When low-temperature orthorhombic La2CuO4 (+1% biaxial strain in the (001) plane) is calculated with WC, the DOS near EF (about ±0.4 eV) is 0.162 states/eV per atom.
When TaW3NiSi7 (Pmm2) is calculated with DFT-PBEsol, the DOS near EF (about ±0.4 eV) is 0.514 states/eV per atom.